gaseous CoCl(CO)3 was studied in ωB97M-V//ωB97X-D3(BJ), where its ground-state spin multiplicity equals 3.
Within ωB97M(2) with measured sublimation enthalpies, the reaction Ru(cymene)(chd)(g) + 2 CH3CH2OH(g) → Ru(s) + C6H6(g) + 2 CH3CHO(g) + 5 C2H4(g) (chd: 1,3-cyclohexadiene, cymene: p-cymene) (remark: the same calculation in ωB97M-V missed its lab check) is found to have a reaction enthalpy at 298 K of 4.33 eV.